Computed values

Q: What does hybrid DFT (HSE06) give for Zn3BN3 in P6_3/m?
A: The theoretical Eg (direct) is 2.89 eV.

Q: What does r²SCAN+U give for CrWO4 in P21/c?
A: The theoretical Eg (direct) is 1.48 eV and the theoretical Eg (with SOC) is 1.43 eV.

Task: estimate the hybrid DFT (HSE06) result for PtIn2Te2Se2 in P-3m1.
Answer: theoretical Eg (direct) 0.83 eV and theoretical Eg (with SOC) 0.63 eV

Task: estimate the hybrid DFT (HSE06) result for LiCa4AgAs2Se2 in Pmmn.
Answer: theoretical Eg (direct) 1.47 eV, theoretical Eg (with SOC) 1.34 eV, density ρ 4.09 g/cm^3 and energy above the convex hull of competing phases 40 meV/atom